DFT results

Within optB88-vdW, orthorhombic Fe4La2AsPN2 (Amm2) (non-spin-polarized) is found to have a density of states within about 0.4 eV of the Fermi level of 0.779 states/eV per atom. Within vdW-DF-cx, RuGaO4 (P21/c) is found to have a density of states within about 0.4 eV of the Fermi level of 0.600 states/eV per atom, a spin polarisation near the Fermi level of -7.30 % and a largest spin moment on one atom of 0.400 μB. tetragonal Pd4W3V5 (I4mm) (I4mm-ordered, unlike-pair fraction 33%) was studied in hybrid DFT (HSE06), where its density of states within about 0.4 eV of the Fermi level equals 0.525 states/eV per atom. Within DFT (r2SCAN), orthorhombic TaAs2BiO10 (Fmm2) (at 8 gigapascals) is found to have a density of states within about 0.4 eV of the Fermi level of 0.069 states/eV per atom. Within DFT (r2SCAN), orthorhombic AgCuPd6Ca8 (Fmm2) (-4.5% equibiaxial strain in (100), other strain components zero) is found to have a density of states within about 0.4 eV of the Fermi level of 0.348 states/eV per atom, an energy relative to the unstrained cell of 42.60 meV/atom and a mean in-plane stress, positive in tension of -6.900 GPa. rhombohedral GeSi4C2 (R3m) (+1.5% (0001) biaxial strain) was studied in DFT (r2SCAN), where its density of states within about 0.4 eV of the Fermi level equals 0.141 states/eV per atom and its mean in-plane stress, positive in tension equals 2.935 GPa. Within hybrid DFT (HSE06), monoclinic Co3Ru7W2 (Pm) is found to have a density of states within about 0.4 eV of the Fermi level of 0.543 states/eV per atom. Within SOGGA, MoW5Ir4Ni2 (Cm) is found to have a density of states within about 0.4 eV of the Fermi level of 0.753 states/eV per atom. rhombohedral Ti3Y5N8 (R-3m) (-1.6% [1-100] uniaxial strain) was studied in N12, where its density of states within about 0.4 eV of the Fermi level equals 0.275 states/eV per atom, its energy relative to the unstrained cell equals 3.423 meV/atom and its uniaxial stress, positive in tension equals -5.543 GPa. cubic RhThAs (P-43m) was studied in TM, where its density of states within about 0.4 eV of the Fermi level equals 0.931 states/eV per atom and its energy relative to the F-43m order equals 584.3 meV/atom. trigonal Co2SrBa3O9 (P-3m1) was studied in DFT (PBEsol), where its density of states within about 0.4 eV of the Fermi level equals 0.590 states/eV per atom, its spin polarisation near the Fermi level equals -84.28 % and its largest spin moment on one atom equals 1.266 μB. orthorhombic Sc8AsP5Te2 (Immm) was studied in DFT (PBEsol), where its density of states within about 0.4 eV of the Fermi level equals 0.282 states/eV per atom.